Calculated properties

crystal	case	method	remark	result
monoclinic hafnium dioxide	complex of a substitutional Nb impurity at the Hf site and a substitutional In impurity at the Hf site, charge +1, spin 1/2, about C1 symmetry, nucleus: O with 3 Hf at 2.04 to 2.19 Å, 2.71 Å from the atom with the most spin	PBEsol on HSE06 geometries	-	a_iso(¹⁷O) -6.50 MHz; anisotropic part b of the ¹⁷O hyperfine interaction (A∥ = a_iso + 2b) -13.2 MHz; local spin population from Voronoi analysis 0.084 electrons
sapphire (aluminium oxide)	interstitial Pt, charge +1, spin 1/2, about C1 symmetry, nucleus: O with 4 Al at 1.91 to 2.06 Å and 1 Pt at 2.23 Å, 2.23 Å from the atom with the most spin	r2SCAN on HSE06 geometries	in a test radical the isotropic part was over 25% off the all-electron value	a_iso(¹⁷O) -69.6 MHz; anisotropic part b of the ¹⁷O hyperfine interaction (A∥ = a_iso + 2b) -14.4 MHz